At the r²SCAN level, orthorhombic Y4CN [#74] shows a Drude plasma energy ħΩ_p of 2.08 eV, a root-mean-square Fermi velocity of 2.63 ×10⁵ m/s, a ρ0 × λ of 31.1 ×10⁻¹⁶ Ω m², a minimum plasma frequency of 1.70 eV, a plasma frequency along the direction where it is highest of 2.35 eV and a ρ × λ (best axis) of 25.4 ×10⁻¹⁶ Ω m².
According to r²SCAN+U+rVV10, triclinic CuEuK2Cl6 [#2] has a Drude plasma energy ħΩ_p of 0.60 eV, a root-mean-square Fermi velocity of 0.92 ×10⁵ m/s, a ρ0 × λ of 144 ×10⁻¹⁶ Ω m², a minimum plasma frequency of 0.12 eV, a plasma frequency along the direction where it is highest of 0.83 eV and a ρ × λ (best axis) of 81.3 ×10⁻¹⁶ Ω m².
According to r²SCAN+rVV10, cubic LaO [#217] has a Drude plasma energy ħΩ_p of 1.41 eV, a root-mean-square Fermi velocity of 2.33 ×10⁵ m/s and a ρ0 × λ of 59.0 ×10⁻¹⁶ Ω m².
At the r²SCAN level, tetragonal BiPt5Ni [#123] shows a Drude plasma energy ħΩ_p of 3.89 eV, a root-mean-square Fermi velocity of 3.98 ×10⁵ m/s, a ρ0 × λ of 14.5 ×10⁻¹⁶ Ω m², a minimum plasma frequency of 3.38 eV, a plasma frequency along the direction where it is highest of 4.12 eV and a ρ × λ (best axis) of 13.1 ×10⁻¹⁶ Ω m².
At the r²SCAN level, BaSr2Mg [P4mm] shows a Drude plasma energy ħΩ_p of 2.40 eV, a root-mean-square Fermi velocity of 3.71 ×10⁵ m/s, a ρ0 × λ of 34.9 ×10⁻¹⁶ Ω m², a minimum plasma frequency of 1.24 eV, a plasma frequency along the direction where it is highest of 2.80 eV and a ρ × λ (best axis) of 26.7 ×10⁻¹⁶ Ω m².
At the r²SCAN level, Sr4ZnIn [P4/mmm] shows a Drude plasma energy ħΩ_p of 3.21 eV, a root-mean-square Fermi velocity of 5.64 ×10⁵ m/s, a ρ0 × λ of 29.2 ×10⁻¹⁶ Ω m², a minimum plasma frequency of 2.45 eV, a plasma frequency along the direction where it is highest of 3.53 eV and a ρ × λ (best axis) of 22.9 ×10⁻¹⁶ Ω m².
According to r²SCAN, tetragonal ordered Sr3In0.5Al0.5 [#139] has a Drude plasma energy ħΩ_p of 2.60 eV, a root-mean-square Fermi velocity of 5.32 ×10⁵ m/s, a ρ0 × λ of 43.9 ×10⁻¹⁶ Ω m², a minimum plasma frequency of 0.69 eV, a plasma frequency along the direction where it is highest of 3.15 eV and a ρ × λ (best axis) of 30.9 ×10⁻¹⁶ Ω m².
At the r²SCAN+rVV10 level, orthorhombic SnLa4P2 [#63] shows a Drude plasma energy ħΩ_p of 1.84 eV, a root-mean-square Fermi velocity of 2.79 ×10⁵ m/s, a ρ0 × λ of 43.6 ×10⁻¹⁶ Ω m², a minimum plasma frequency of 0.57 eV, a plasma frequency along the direction where it is highest of 2.39 eV and a ρ × λ (best axis) of 25.0 ×10⁻¹⁶ Ω m².
According to r²SCAN, La2Ga [Immm] has a Drude plasma energy ħΩ_p of 3.35 eV, a root-mean-square Fermi velocity of 3.97 ×10⁵ m/s, a ρ0 × λ of 19.4 ×10⁻¹⁶ Ω m², a minimum plasma frequency of 2.26 eV, a plasma frequency along the direction where it is highest of 4.48 eV and a ρ × λ (best axis) of 11.7 ×10⁻¹⁶ Ω m².
At the r²SCAN+rVV10 level, monoclinic GaSr3Sb [#12] shows a Drude plasma energy ħΩ_p of 0.90 eV, a root-mean-square Fermi velocity of 2.22 ×10⁵ m/s, a ρ0 × λ of 149 ×10⁻¹⁶ Ω m², a minimum plasma frequency of 0.27 eV, a plasma frequency along the direction where it is highest of 1.30 eV and a ρ × λ (best axis) of 88.7 ×10⁻¹⁶ Ω m².
At the r²SCAN level, orthorhombic Ni5Cr [#38] shows a Drude plasma energy ħΩ_p of 2.99 eV, a root-mean-square Fermi velocity of 1.65 ×10⁵ m/s, a ρ0 × λ of 11.0 ×10⁻¹⁶ Ω m², a minimum plasma frequency of 2.81 eV, a plasma frequency along the direction where it is highest of 3.14 eV and a ρ × λ (best axis) of 9.38 ×10⁻¹⁶ Ω m².
According to r²SCAN, cubic Zn4Mg4Ba3 [#217] has a Drude plasma energy ħΩ_p of 2.04 eV, a root-mean-square Fermi velocity of 2.33 ×10⁵ m/s and a ρ0 × λ of 30.2 ×10⁻¹⁶ Ω m².
According to r²SCAN, tetragonal Mn3Ge [#139] has a Drude plasma energy ħΩ_p of 3.79 eV, a minimum plasma frequency of 3.67 eV and a plasma frequency along the direction where it is highest of 3.85 eV.
According to r²SCAN, Ba6Rh2Pd [P-31m] has a Drude plasma energy ħΩ_p of 1.83 eV, a root-mean-square Fermi velocity of 3.27 ×10⁵ m/s, a ρ0 × λ of 51.3 ×10⁻¹⁶ Ω m², a minimum plasma frequency of 1.75 eV, a plasma frequency along the direction where it is highest of 1.98 eV and a ρ × λ (best axis) of 44.2 ×10⁻¹⁶ Ω m².
At the r²SCAN level, orthorhombic Ir5FeSc6 [#71] shows a Drude plasma energy ħΩ_p of 3.31 eV, a root-mean-square Fermi velocity of 5.87 ×10⁵ m/s, a ρ0 × λ of 27.9 ×10⁻¹⁶ Ω m², a minimum plasma frequency of 2.61 eV, a plasma frequency along the direction where it is highest of 3.65 eV and a ρ × λ (best axis) of 23.1 ×10⁻¹⁶ Ω m².
According to r²SCAN, monoclinic Ag2Ca3Sr4 [#12] has a Drude plasma energy ħΩ_p of 2.07 eV, a root-mean-square Fermi velocity of 3.44 ×10⁵ m/s, a ρ0 × λ of 43.4 ×10⁻¹⁶ Ω m², a minimum plasma frequency of 1.85 eV, a plasma frequency along the direction where it is highest of 2.20 eV and a ρ × λ (best axis) of 41.3 ×10⁻¹⁶ Ω m².
According to r²SCAN, rhombohedral PtLa2Sr [#160] has a Drude plasma energy ħΩ_p of 1.92 eV and a transport spin polarization Pt of 3 %.
At the r²SCAN level, Ba2Sr4Ca3 [C2/m] shows a Drude plasma energy ħΩ_p of 0.71 eV, a root-mean-square Fermi velocity of 1.82 ×10⁵ m/s, a ρ0 × λ of 208 ×10⁻¹⁶ Ω m², a minimum plasma frequency of 0.40 eV, a plasma frequency along the direction where it is highest of 0.83 eV and a ρ × λ (best axis) of 157 ×10⁻¹⁶ Ω m².
According to r²SCAN, orthorhombic Sr2BaGe [#63] has a Drude plasma energy ħΩ_p of 1.04 eV, a root-mean-square Fermi velocity of 2.64 ×10⁵ m/s, a ρ0 × λ of 129 ×10⁻¹⁶ Ω m², a minimum plasma frequency of 0.69 eV, a plasma frequency along the direction where it is highest of 1.32 eV and a ρ × λ (best axis) of 81.2 ×10⁻¹⁶ Ω m².
At the r²SCAN level, monoclinic CoZr3P2 [#11] shows a Drude plasma energy ħΩ_p of 2.04 eV, a root-mean-square Fermi velocity of 2.42 ×10⁵ m/s, a ρ0 × λ of 30.1 ×10⁻¹⁶ Ω m², a minimum plasma frequency of 1.47 eV, a plasma frequency along the direction where it is highest of 2.75 eV and a ρ × λ (best axis) of 17.5 ×10⁻¹⁶ Ω m².
At the r²SCAN level, BaLa5 [P4/mmm] shows a Drude plasma energy ħΩ_p of 2.28 eV, a root-mean-square Fermi velocity of 3.07 ×10⁵ m/s, a ρ0 × λ of 30.9 ×10⁻¹⁶ Ω m², a minimum plasma frequency of 0.98 eV, a plasma frequency along the direction where it is highest of 2.70 eV and a ρ × λ (best axis) of 22.4 ×10⁻¹⁶ Ω m².
At the r²SCAN level, orthorhombic Pt2Co [#62] shows a Drude plasma energy ħΩ_p of 3.96 eV, a root-mean-square Fermi velocity of 3.63 ×10⁵ m/s, a ρ0 × λ of 13.3 ×10⁻¹⁶ Ω m², a minimum plasma frequency of 3.66 eV, a plasma frequency along the direction where it is highest of 4.40 eV and a ρ × λ (best axis) of 11.0 ×10⁻¹⁶ Ω m².
At the r²SCAN level, monoclinic GaCaBa [#12] shows a Drude plasma energy ħΩ_p of 2.64 eV, a root-mean-square Fermi velocity of 4.36 ×10⁵ m/s, a ρ0 × λ of 33.0 ×10⁻¹⁶ Ω m², a minimum plasma frequency of 1.42 eV, a plasma frequency along the direction where it is highest of 3.62 eV and a ρ × λ (best axis) of 19.0 ×10⁻¹⁶ Ω m².
According to r²SCAN, monoclinic Ag2Sr8Si [#8] has a Drude plasma energy ħΩ_p of 0.71 eV, a root-mean-square Fermi velocity of 1.35 ×10⁵ m/s, a ρ0 × λ of 147 ×10⁻¹⁶ Ω m², a minimum plasma frequency of 0.56 eV, a plasma frequency along the direction where it is highest of 0.86 eV and a ρ × λ (best axis) of 106 ×10⁻¹⁶ Ω m².
At the r²SCAN level, La2CuSi2 [C2/m] shows a Drude plasma energy ħΩ_p of 1.59 eV, a root-mean-square Fermi velocity of 3.05 ×10⁵ m/s, a ρ0 × λ of 67.0 ×10⁻¹⁶ Ω m², a minimum plasma frequency of 1.20 eV, a plasma frequency along the direction where it is highest of 1.92 eV and a ρ × λ (best axis) of 51.6 ×10⁻¹⁶ Ω m².
According to r²SCAN+rVV10, monoclinic PdBa4P [#10] has a Drude plasma energy ħΩ_p of 1.04 eV, a root-mean-square Fermi velocity of 2.03 ×10⁵ m/s, a ρ0 × λ of 101 ×10⁻¹⁶ Ω m², a minimum plasma frequency of 0.70 eV, a plasma frequency along the direction where it is highest of 1.34 eV and a ρ × λ (best axis) of 64.4 ×10⁻¹⁶ Ω m².
At the r²SCAN level, triclinic NbLi2O3 [#2] shows a Drude plasma energy ħΩ_p of 0.32 eV, a root-mean-square Fermi velocity of 1.48 ×10⁵ m/s, a ρ0 × λ of 786 ×10⁻¹⁶ Ω m², a minimum plasma frequency of 0.17 eV, a plasma frequency along the direction where it is highest of 0.46 eV and a ρ × λ (best axis) of 381 ×10⁻¹⁶ Ω m².
According to r²SCAN, monoclinic RuLa2Si2 [#12] has a Drude plasma energy ħΩ_p of 1.56 eV, a root-mean-square Fermi velocity of 2.13 ×10⁵ m/s, a ρ0 × λ of 46.3 ×10⁻¹⁶ Ω m², a minimum plasma frequency of 1.40 eV, a plasma frequency along the direction where it is highest of 1.68 eV and a ρ × λ (best axis) of 42.0 ×10⁻¹⁶ Ω m².
At the r²SCAN+rVV10 level, monoclinic AuBa8N2 [#15] shows a Drude plasma energy ħΩ_p of 0.70 eV, a root-mean-square Fermi velocity of 1.51 ×10⁵ m/s, a ρ0 × λ of 163 ×10⁻¹⁶ Ω m², a minimum plasma frequency of 0.53 eV, a plasma frequency along the direction where it is highest of 0.90 eV and a ρ × λ (best axis) of 107 ×10⁻¹⁶ Ω m².
At the r²SCAN level, monoclinic Al2Ca6O [#12] shows a Drude plasma energy ħΩ_p of 0.79 eV, a root-mean-square Fermi velocity of 2.54 ×10⁵ m/s, a ρ0 × λ of 229 ×10⁻¹⁶ Ω m², a minimum plasma frequency of 0.71 eV, a plasma frequency along the direction where it is highest of 0.91 eV and a ρ × λ (best axis) of 161 ×10⁻¹⁶ Ω m².
At the r²SCAN+rVV10 level, cubic Sr2As [#225] shows a Drude plasma energy ħΩ_p of 1.04 eV, a root-mean-square Fermi velocity of 2.19 ×10⁵ m/s and a ρ0 × λ of 119 ×10⁻¹⁶ Ω m².